Simulation summary

WTa [Cmmm]
functional: PBE
lowest Γ-point phonon frequency excluding acoustic modes (imaginary reported as negative): 137.2 cm^-1

Pt3Al [Pm-3m]
functional: PBE
lowest Γ-point phonon frequency excluding acoustic modes (imaginary reported as negative): 93.82 cm^-1

ordered Ge<sub>0.75</sub>Si<sub>0.25</sub> [R-3m], +1.5% biaxial strain parallel to (0001)
functional: GFN1-xTB (tight binding)
lowest Γ-point phonon frequency excluding acoustic modes (imaginary reported as negative): 46.60 cm^-1

B1 sodium hydride, +2% biaxial strain parallel to (001)
functional: PBE+D3(BJ)
remark: doubtful
lowest Γ-point phonon frequency excluding acoustic modes (imaginary reported as negative): 511.3 cm^-1

Ruddlesden-Popper Ba2SnO4 [I4/mmm], +3% biaxial strain in the (001) plane
functional: rigid-ion Morse (force field)
lowest Γ-point phonon frequency excluding acoustic modes (imaginary reported as negative): 81.77 cm^-1

TiGeO4 [F-43m]
functional: PBEsol
lowest Γ-point phonon frequency excluding acoustic modes (imaginary reported as negative): -55.27 cm^-1

GaCaLi<sub>3</sub>Te<sub>4</sub> [P-43m]
functional: PBEsol
lowest Γ-point phonon frequency excluding acoustic modes (imaginary reported as negative): 39.64 cm^-1

Ir2Si [P63/mmc], at 10 GPa
functional: LDA
lowest Γ-point phonon frequency excluding acoustic modes (imaginary reported as negative): -127.8 cm^-1